Calculated properties

DFT-r2SCAN predicts that V₅Sn₃Li₄O₁₆ (P1, no. 1) has a formation energy of -2.3 eV atom⁻¹.
DFT-HSE06 predicts that GaGe₃C₃N (Pm, no. 6) has a theoretical minimum direct energy gap of 3.52 eV and a theoretical electronic band gap E_g with SOC included of 2.87 eV.
r²SCAN's bands fitted to HSE06's (with spin-orbit coupling) gives orthorhombic WSnO₄ a band gap used in the calculation (HSE06 with spin-orbit coupling) of 2.31 eV.
DD-r²SCANH with spin-orbit coupling gives SbSeS₅ (P1, no. 1) a lowest direct band-to-band transition energy minus band gap in DD-r2SCANH of 0.01 eV.
DFT-r2SCAN predicts that a (001) slab of ZrHf₄C₅ (I4/m, no. 87) has an E_vac − E_F of 4.1 eV.
DFT-r2SCAN gives CaAl₉HfO₁₈B (P6₃/m, no. 176) a net spin moment of 0.0 μB/atom.
r²SCAN+rVV10 gives La₄GeTe₃ (Pm-3m, no. 221) a volume of 33 Å³ per atom.
r²SCAN+rVV10 predicts that a (010) slab of Cs₂TeSe₃ (P2₁/c, no. 14) has a surface energy σ of 0.2 J/m^2.
r²SCAN+rVV10 gives a (001) slab of Al₅Ni₂Nb (I4/mmm, no. 139) (no spin) a surface energy σ of 2.2 J/m^2.
derived from displacements and Berry phases for the dielectric response (r²SCAN) gives RuLuSr₂O₆ double perovskite a lowest polar phonon frequency of 89 cm-1.
r²SCAN with the gap of HSE06, with independent particles gives TaTiCrO₆ (P4₂nm, no. 102) a film k at 365 nm of 0.00 and an optical constant n of the film at a wavelength of 365 nm of 2.56.
r²SCAN+rVV10 predicts that Pb₂P₂S₆ (P2₁/c, no. 14) has a net spin moment of 0.0 μB/atom.
r²SCANh predicts that hexagonal GaYO₃ (P6₃cm, no. 185) (remark: without LO-TO splitting) has an ω_max(Γ) of 733 cm-1.
strained cells' levels (r²SCAN, without spin-orbit coupling) gives InS (P6₃/mmc, no. 194) a hole deformation potential of 2.7 eV.
strained cells' stresses (r²SCAN+rVV10) predicts that Zn3Te2Se (Cc) has a P-wave modulus (AMSET input) of 92 GPa.
r²SCAN+rVV10 gives Be4Te3S (P-4m2) a κ_lat along the a axis at room temperature from the phonon Boltzmann equation in r2SCAN of 35.35 W/(m·K), a κ_L along b at room temperature (r2SCAN, phonon BTE) of 35.35 W/(m·K), a r2SCAN BTE lattice thermal conductivity along c at room temperature of 22.21 W/(m·K), a thermal-conductivity-weighted median phonon mean free path at room temperature from r2SCAN BTE calculations of 126.1 nm, a directionally averaged lattice thermal conductivity κ_l at room temperature for a monoisotopic composition (Peierls–Boltzmann equation, r2SCAN) of 36.92 W/(m·K) and a r2SCAN BTE 4ph share of heat-carrying phonon scattering at room temperature of 5.2 %.
DFT-r2SCAN gives Ir₇Y₄Ge₆ (Im-3m, no. 229) a volume of 17 Å³ per atom.
DFT-HSE06 gives CdMg₄Se₅ (R3m, no. 160) a theoretical E_g of 2.6 eV.
PBE0 predicts that CsCl-type CaTe has an ε(0) of 40.
r²SCAN+rVV10 gives a (110) slab of Ga₄GeSb₂Te (I-42m, no. 121) a surface energy σ of 0.7 J/m^2.
DFT-r2SCAN predicts that a (100) slab of ZnCa₃O (Pm-3m, no. 221) has a surface energy σ of 0.6 J/m^2.
r²SCAN+rVV10 gives AgAsSe₂ (R-3m, no. 166) a modulus of rigidity (G) of 28 GPa and a Young's modulus of 76 GPa.
DFT-r2SCAN predicts that Tl₄AgTb₅ (P4/mmm, no. 123) has a volume of 26 Å³ per atom.
r²SCAN+rVV10 predicts that a (100) slab of Sc₃BiS₆ (Fdd2, no. 43) has an IP of 5.8 eV.